Computed values

With DFT (r2SCAN), we obtain for CsMnCoAs2 (P4/mmm) a net spin moment of 0.0 μB/atom.
With r²SCAN+rVV10, we obtain for Cs3PS4 (I-43m, no. 217) a net spin moment of 0.0 μB/atom.
With DFT (r2SCAN), we obtain for Li2ZrBr6 (lithium zirconium bromide) (Fddd, no. 70) a net spin moment of 0.0 μB/atom.
Calculations on LaYAsTe (P21/m, no. 11) with DFT (PBE) yield a net spin moment of 0.0 μB/atom.
With r²SCAN0, we obtain for K3LuBr6 (potassium lutetium bromide) (R3, no. 146) a net spin moment of 0.0 μB/atom.
Calculations on shandite-type Pd3Pb2Se2 with DFT (r2SCAN) yield a net spin moment of 0.0 μB/atom.
Calculations on vacancy-ordered double perovskite Cs2TiI6 with rev-vdW-DF2 yield a net spin moment of 0.0 μB/atom.
With DFT (r2SCAN), we obtain for Ca6MgAg2 (Immm) a net spin moment of 0.0 μB/atom.
Calculations on Hg2MnF6 (mercury manganese fluoride) (P42/mnm, no. 136) with r²SCAN+U yield a net spin moment of 0.0 μB/atom.
With r²SCAN+rVV10, we obtain for MnSbSe2Br (Pnma, no. 62) a net spin moment of 0.0 μB/atom.
With DFT (r2SCAN), we obtain for KFeO3 (potassium iron oxide) (R-3, no. 148) a net spin moment of 0.0 μB/atom.
With DFT (r2SCAN), we obtain for the Ni-Ga compound NiGa (P213, no. 198) a net spin moment of 0.0 μB/atom.
With r²SCAN+U, we obtain for CuMnO3 (copper manganese oxide) (P-1, no. 2) a net spin moment of 0.4 μB/atom.
With r²SCAN+rVV10, we obtain for CrBr2F2 (Cmmm) a net spin moment of 0.0 μB/atom.
Calculations on NO3Cl (P212121, no. 19) with r²SCAN+D4 yield a net spin moment of 0.0 μB/atom.
Calculations on Na2MnCl6 (sodium manganese chloride) (P21/c, no. 14) with r²SCAN+U yield a net spin moment of 0.3 μB/atom.
With DFT (r2SCAN), we obtain for KNa2Cu3P2 (R-3m) a net spin moment of 0.0 μB/atom.
Calculations on K3CuFe2O5 (potassium copper iron oxide) (P1, no. 1) with r²SCAN+rVV10 yield a net spin moment of 0.0 μB/atom.
Calculations on the Ti-Re-Pd-Al compound TiRePdAl (F-43m, no. 216) with DFT (r2SCAN) yield a net spin moment of 0.0 μB/atom.
Calculations on perovskite CaRhO3 with DFT (r2SCAN) yield a net spin moment of 0.2 μB/atom.
Calculations on CdHfTeO6 (P-31c, no. 163) with r²SCANh yield a net spin moment of 0.0 μB/atom.
With r²SCAN+rVV10, we obtain for Ta2BSe2 (P63/mmc, no. 194) a net spin moment of 0.0 μB/atom.
With DFT (PBE), we obtain for the Y-Pd-In compound YPd6In (P4/mmm, no. 123) a net spin moment of 0.0 μB/atom.
With DFT (r2SCAN), we obtain for BaCe2VN5 (Immm) a net spin moment of 0.0 μB/atom.
Calculations on Ba2CdAs2 (barium cadmium arsenide) (Cmc21, no. 36) with HSEsol yield a net spin moment of 0.0 μB/atom.
With DFT (PBE), we obtain for LiIrSi (lithium iridium silicide) (P4/nmm, no. 129) a net spin moment of 0.0 μB/atom.
With DFT (r2SCAN), we obtain for AgHF3 (Pnma, no. 62) a net spin moment of 0.0 μB/atom.
With DFT (PBE), we obtain for K2BaSnSe4 (potassium barium tin selenide) (Fddd, no. 70) a net spin moment of 0.0 μB/atom.
Calculations on Sr2NiTaO6 (strontium nickel tantalum oxide) (I4/m, no. 87) with r²SCAN+U (remark: the magnetic order is undecided) yield a net spin moment of 0.1 μB/atom.
Calculations on AgInS2 (Pna21) with HSEsol yield a net spin moment of 0.0 μB/atom.
Calculations on Na4La2(CO3)5 (Cmc21) with hybrid DFT (HSE06) yield a net spin moment of 0.0 μB/atom.
Calculations on La2SnCl2 (lanthanum tin chloride) (R-3m, no. 166) with r²SCAN+rVV10 yield a net spin moment of 0.0 μB/atom.